{"compound": "SiH(NMe2)3 adsorbed on amorphous SiO2 with 4.1 Si-CH3 per nm²", "system": "associative (non-dissociative) adsorption at 0.69 nm⁻²", "method": "RPBE-D3//r2SCAN+rVV10", "remark": "not checked against measurements; one small patch, and a learned potential made the glass", "adsorption energy (negative if bound) [eV]": -0.71}